r²SCAN+rVV10 gives the reaction [C2H3O2]* + HfCl4 → Cl* + [C2H3O2]HfCl3 at a full inhibitor layer of acetic acid (bound by AcOH + OH* → C2H3O2* + H2O; 0.7 per nm²) on methylated amorphous SiO2 as a model for SiOCH, with 2.8 Si–CH3 nm⁻² and 1.4 OH nm⁻² (1.45 nm² surface unit cell) (remark: not checked against measurements; one patch of a glass that a learned potential made; the slab may have a lower form) a saddle-point energy relative to the isolated reactants of 0.24 eV, an Ea from the adsorbed state of 1.23 eV, a reaction energy from the separated reactants to the adsorbed products of -0.41 eV and a reaction energy to the fully separated products, referenced to the separated reactants of 0.04 eV.